{"formula": "ZnInAsSe", "sg": "R3m", "xc": "r2SCAN's harmonic phonons", "zero-point shift of the gap at a fixed lattice, with r2SCAN's phonons [meV]": -39, "shift of the gap at 300 K at a fixed lattice, with r2SCAN's phonons [meV]": -109}
{"formula": "rhombohedral MgHfO3", "sg": "R3c", "xc": "r2SCAN's harmonic phonons", "zero-point shift of the gap at a fixed lattice, with r2SCAN's phonons [meV]": -632, "shift of the gap at 300 K at a fixed lattice, with r2SCAN's phonons [meV]": -785}